Calculated properties

CdMgZnS3 (Cc) by HISS (remark: doubtful: it includes the strain energy of another functional's geometry) → formation energy referenced to the Cc phases of CdZn2S3 and CdMg2S3 2.869 meV atom⁻¹